adsorbate-free GaSb(110), etch step (*Sb)2(*SbCl)GaCl → the surface without it + GaCl(g) (GaCl leaving; once the site has reacted with 1 Cl2), 1.58 nm² surface cell | r2SCAN+rVV10 (remark: it's only for a move to another site; the saddle may be that of another motion) | Bader charge of the reacting Ga atom at the transition state: 0.57 e
NH2/H-terminated GaN(10-10) (one NH2 per surface Ga, one H per surface N), reaction N-GaMe2* + NH3 + NH3 → N-GaMe(NH2)* + CH4 + NH3 (co-reactant's ligand exchange; following N-H* + GaMe3 → N-GaMe2* + CH4; the grafted Ga is bonded to one N and one NH2 of the surface), 0.99 nm² supercell | r2SCAN+rVV10 (remark: charges from the smooth valence density) | Bader charge on the reacting Ga atom in the transition state: 1.51 e | Bader charge on the reacting C atom in the transition state: -0.45 e
non-crystalline InGaZnO4 with 6.9 surface OH per nm², reaction O-Hf(C5H5)(NMe2)2* + H2O → O-Hf(C5H5)(NMe2)(OH)* + HNMe2 (co-reactant's ligand exchange; following O-H* + HfCp(NMe2)3 → O-Hf(C5H5)(NMe2)2* + HNMe2; the grafted Hf is bonded to two O of the surface), 1.16 nm² surface cell | r2SCAN+rVV10 (remark: one patch of a glass that a learned potential made; the saddle may be that of another motion) | Bader charge of the reacting Ga atom at the transition state: 1.89 e | Bader charge of the reacting Hf atom at the transition state: 2.50 e | Bader charge of the reacting N atom at the transition state: -1.20 e | Bader charge of the reacting O atom at the transition state: -1.20 e | Bader charge of the reacting H atom at the transition state: 0.62 e